First-principles data

gaseous WF2(OH)⁻ (anion of: difluoro(hydroxo)tungsten) was studied in ωB97M-V//ωB97X-D3(BJ), where its lowest-energy spin multiplicity equals 3.

Sc- and Ta-codoped o-HfO2 (Pca2₁), Sc at 6.25% and Ta at 6.25% of the cation sublattice (fully relaxed, one Hf28Sc2Ta2O64 special quasirandom structure (SQS), single-domain, x_1 along the long axis and x_3 along P, with P referenced to fluorite) was studied in r2SCAN+rVV10 (remark: not checked against measurements), where its elastic stiffness C44 equals 97 GPa, its elastic stiffness C55 equals 98 GPa and its elastic stiffness C66 equals 140 GPa.

Within r2SCAN+rVV10, polar orthorhombic HfO2 (space group 29) with cation-site Ca at 3.12% and compensating O vacancies on 1.56% of the O sublattice (+3% biaxial strain relative to the polar phase's (111) plane, lowest-energy orientation for this phase, one Hf31CaO63 SQS cell) is found to have an ECN of Ca of 5.9, an average length of bonds to Ca of 2.321 angstrom, an ECN of Hf of 6.5, an average length of bonds to Hf of 2.137 angstrom, an ECN of O of 3.3 and an average length of bonds to O of 2.141 angstrom.

the gas-phase ligand exchange Cu(Me-amd) + BH3 → CuH + BH2N(C(CH3)(NCH3))(CH3) (Me-amd: N,N'-dimethylacetamidinate) was studied in PBE0-D3(BJ)//ωB97X-D3(BJ) (remark: not checked against measurements), where its relative enthalpy ΔH of the singlet TS in step 2 of 2 at 298 K (separated reactants as zero) equals -240.5 kJ/mol.

Within LAK on r2SCAN geometries, a Ga atom (with a share of the trapped electrons; neighbours O at 1.86, 1.89 and 1.95 Å; nearest metal Ga at 2.58 Å; 1.44 Å from the defect) at an O vacancy holding one H (charge -1; as H on metal; the missing O was bonded to 2 Ga and 1 Zn; nearest metals Ga at 1.4 Å, Ga at 1.4 Å, Zn at 1.9 Å, Ga at 3.8 Å and In at 3.8 Å) in low-density a-InGaZnO4 model with ρ = 5.24 g·cm⁻³ (remark: such values missed their lab check; a learned potential made the glass; metals trap two of the electrons, and in HSE06 such forms are almost never as stable as charge +1) is found to have a ⁷¹Ga C_Q of -17.3 MHz and a quadrupole asymmetry parameter η of 0.59.

the rupture of the Si–N linkage upon H2F3⁻ attack on Si(OH)3–NH2 (a molecular model of silicon nitride) in aqueous media (3 added explicit waters, c(etchant) = 1 mol/L, along the associative path) was studied in r2SCAN-D4/SMD//B3LYP-D4 (remark: this method missed its lab check; ωB97M-V's Si-N barriers are far below those from measured etch rates), where its overall free-energy barrier ΔG‡ (25 °C, largest climb from the reactants or any earlier minimum) equals 22.8 kJ/mol and its log10 of the Eyring rate constant per bond (s⁻¹) at 25 °C and 1 M etchant equals 8.8.

Within DD-PBE0 on HSE06 geometries, an Y atom occupying a Hf lattice site adjacent to the O vacancy (Y_Hf–V_O) in monoclinic hafnia (space group No. 14) (charge 0, spin 1/2, on the O site with 3 Hf at a mean 2.08 Å, about C1 symmetry, nucleus: Hf with 7 O at 2.04 to 2.25 Å, 3.38 Å from the atom with the most spin) is found to have a Voronoi spin population of the atom of 0.005 electrons.

Sc–O bond cleavage in Sc(OH)F(H2O)-OSc(OH)2(H2O) (a cluster model of Sc2O3) by HF together with H3O⁺ in aqueous solution (reactants plus 3 explicit H2O, preformed etchant complex conc. 1 M, incoming group attaches to the metal first) was studied in LC-ωPBE-D3(BJ)/SMD//B3LYP-D4 (remark: this method missed its lab check; the metal has fewer neighbors than in many solids, so may react far more easily than its film; the metal may hold too few waters; ωB97M-V's barriers on metals are below measured ones; forms with a further bridge, which can be much lower, were left out), where its overall free-energy barrier ΔG‡ (25 °C, largest climb from the reactants or any earlier minimum) equals 47.6 kJ/mol and its common logarithm of the transition-state theory (TST) rate per bond per second with 1 molar pre-associated etchant at 25 °C equals 4.4.